{"compound": "La₂IrPd", "space_group": "P2₁/m", "method": "PBEsol", "average DOS within approximately ±0.2 eV of the Fermi level [states/eV per atom]": 0.563}
{"compound": "Ta₂AgAl₃ (10-10) surface", "space_group": "P6₃/mmc", "system": "film 13.4 angstroms in thickness", "method": "SOGGA", "average DOS within approximately ±0.2 eV of the Fermi level [states/eV per atom]": 0.380}